Computed values

| Crystal | Symmetry | Functional | Result |
|---|---|---|---|
| IrTaO5 | P2/c | r2SCAN+rVV10 | density ρ 9.65 g/cm3; energy above the lowest-energy combination of other phases 60 meV/atom; cohesive energy Ec 6.25 eV atom⁻¹; density of states at the Fermi energy 0.19 per eV per atom |
| LaTiSbS6 | Pmc2_1 | r2SCAN+rVV10 | density ρ 4.14 g/cm3; energy above the lowest-energy combination of other phases 115 meV/atom; cohesive energy Ec 4.59 eV atom⁻¹ |
| NdInVN3 | P2_1/c | r2SCAN meta-GGA | density ρ 6.59 g/cm3; energy above the lowest-energy combination of other phases 35 meV/atom; density of states at the Fermi energy 0.22 per eV per atom |
| BaFeSn | P-1 | r2SCAN meta-GGA | density ρ 5.71 g/cm3; energy above the lowest-energy combination of other phases 63 meV/atom; cohesive energy Ec 3.82 eV atom⁻¹; density of states at the Fermi energy 0.47 per eV per atom |
| In5Sb6 | P-3m1 | r2SCAN+rVV10 | density ρ 5.71 g/cm3; energy above the lowest-energy combination of other phases 127 meV/atom; cohesive energy Ec 2.78 eV atom⁻¹; density of states at the Fermi energy 0.16 per eV per atom |
| BiScSnO5 | I4/mmm | r2SCAN+rVV10 | density ρ 5.98 g/cm3; energy above the lowest-energy combination of other phases 197 meV/atom; cohesive energy Ec 5.26 eV atom⁻¹ |
| Sc2MgGeP4 | Pc | r2SCAN+rVV10 | density ρ 3.18 g/cm3; energy above the lowest-energy combination of other phases 73 meV/atom; cohesive energy Ec 4.54 eV atom⁻¹; density of states at the Fermi energy 0.08 per eV per atom |
| Lu3GaO6 | Ia-3 | r2SCAN+U | density ρ 8.91 g/cm3 |
| SrHfN2 | P4/nmm | r2SCAN meta-GGA | density ρ 7.33 g/cm3; cohesive energy Ec 6.05 eV atom⁻¹ |
| Sn2VO5 | P-1 | r2SCAN+U+rVV10 | density ρ 5.77 g/cm3; energy above the lowest-energy combination of other phases 84 meV/atom |
| CoGe7 | P-1 | r2SCAN meta-GGA | density ρ 5.78 g/cm3; energy above the lowest-energy combination of other phases 83 meV/atom; cohesive energy Ec 3.93 eV atom⁻¹; density of states at the Fermi energy 0.14 per eV per atom |
| Bi2CoO4 | Fddd | r2SCAN meta-GGA | density ρ 8.44 g/cm3; energy above the lowest-energy combination of other phases 162 meV/atom; cohesive energy Ec 4.06 eV atom⁻¹ |